hafnium titanium telluride Hf2TiTe6 (space group R-3) by rVV10 => bulk modulus 30 GPa
Ba2Ca2P2O (space group I4/mmm) by MACE-MPA-0 (machine-learned potential) => bulk modulus 45 GPa
Bi2Sb2SeSTe4 (space group P2/m) by LDA => bulk modulus 40 GPa
cadmium lead selenide Cd3PbSe4 (space group Pmmm) by PBEsol => bulk modulus 65 GPa
V5Fe (space group Cmmm) by PBEsol => bulk modulus 219 GPa
Ni-Zn-Al compound NiZnAl (space group Pmmm) by SevenNet-0 (machine-learned potential) (remark: doubtful: it relaxed to a cell whose proportions differ from the given one's by over 8%) => bulk modulus 99 GPa
Y-Cd-Cu compound Y2CdCu (space group P4/mmm) by HSE06 => bulk modulus 62 GPa
sodium aluminum gallium sulfide Na2AlGaS4 (space group I-4) by LDA => bulk modulus 39 GPa